Formula	Space group	Functional	Remark	Calculated energy band gap [eV]
orthorhombic LaAlS3	Pna21	HSE	-	3.44
monoclinic TlCuTiTe3	P21/m	HSE	-	0.46
orthorhombic RhPd14In	Amm2	HSE	-	0.00
orthorhombic Tm2ReC2	Pnma	r²SCAN	4f levels left out	0.00
monoclinic Ag2NiCr2Se6	C2/m	HSE	-	0.00
K3Co(NO2)6	Fm-3	HSE	-	4.55
Cs3CuMn2Cl9	C2/m	HSE	-	1.55
DyCuSi	P63/mmc	HSE	4f levels left out	0.00